Simulation summary

Pb₄Te₂SSe (Pmmm)
functional: DFT (PBEsol)
G_VRH: 28.42 GPa
E_VRH: 71.53 GPa
maximum zone-centre phonon frequency ω_max of the modelled cell: 154.7 cm-1
Poisson's ratio (Voigt–Reuss–Hill average): 0.258
longitudinal sound speed in the polycrystalline material: 3.274 km s⁻¹
transverse wave speed cT in a polycrystalline solid: 1.869 km s⁻¹

Hf3ZrO8 (P1)
functional: MACE-MPA-0+D3(BJ) (machine-learned potential)
G_VRH: 106.3 GPa
E_VRH: 273.8 GPa
maximum zone-centre phonon frequency ω_max of the modelled cell: 706.3 cm-1
mixing enthalpy with respect to Pca21 ZrO₂ and Pca21 HfO₂: 1.898 meV atom⁻¹
Poisson's ratio (Voigt–Reuss–Hill average): 0.288
longitudinal sound speed in the polycrystalline material: 6.189 km s⁻¹

Ga2Al3As4Sb (R3m)
functional: DFT (PBEsol)
G_VRH: 37.32 GPa
E_VRH: 94.14 GPa
elastic tensor component C11: 121.6 GPa
elastic tensor component C12: 39.82 GPa
elastic tensor component C13: 33.98 GPa
elastic tensor component C33: 133.2 GPa

V₂TaNbO₈ (C222)
functional: PET-OMat-S (machine-learned potential)
G_VRH: 54.98 GPa
E_VRH: 148.6 GPa
maximum zone-centre phonon frequency ω_max of the modelled cell: 866.9 cm-1
mixing enthalpy with respect to I4̄m2 VNbO₄ and I4̄m2 VTaO₄: 0.694 meV atom⁻¹
Poisson's ratio (Voigt–Reuss–Hill average): 0.352
longitudinal sound speed in the polycrystalline material: 6.659 km s⁻¹